[DFT-PBE] TmMg3 (R-3m): formation enthalpy = -0.03 eV per atom
[HSEsol] BiTh3Se4Br (Pm): V/N = 25.9 Å^3/atom
[vdW-DF3-opt2] ZnBeS2 (P3m1): magnetization M = 0.00 μB per atom
[DFT-PBE] LuScPdPt (F-43m): mass per unit volume = 11.27 g/cm^3, formation energy with respect to competing phases = 20 meV per atom, energy of cohesion = 5.46 eV per atom, total DOS at the Fermi energy = 0.59 per eV per atom
[r2SCAN+U+rVV10] iron(III) bromide (R-3c): magnetization M = 0.00 μB per atom
[r2SCAN+U] Ni2MnO3 (P-3m1): magnetization M = 0.00 μB per atom
[r2SCAN, harmonic] La2ScAlO6 (R-3): min. optical phonon freq. at Γ (DFT-r2SCAN, neg. if imag.) = 33 cm-1, highest zone-centre mode frequency from r²SCAN, neglecting LO–TO splitting = 731 cm-1, DFT (r2SCAN) frequency of the lowest-lying period-doubling lattice mode (imaginary taken as negative) = 63 cm-1, phonon ω_min (r2SCAN, negative if imaginary, else 0) = 0 cm-1, highest frequency in the r²SCAN phonon dispersion = 731 cm-1, first moment of the normalized r2SCAN phonon density of states = 342 cm-1
[DFT-r2SCAN] SrFe2P2 (I4/mmm): rigidity modulus = 44 GPa, elastic modulus = 108 GPa
[the RPA on the volume (on PBEsol's orbitals)] FrCs2AgAt4 (I-42m): RPA equilibrium volume = 47.97 Å^3/atom
[DD-RSH-CAM with spin-orbit coupling] scheelite-type sodium perrhenate: theoretical band gap = 7.24 eV
[optB86b-vdW] POI3 (C2): V/N = 35.8 Å^3/atom
[r2SCAN+U] Ba2TiReO6 (Cmcm): magnetization M = 0.00 μB per atom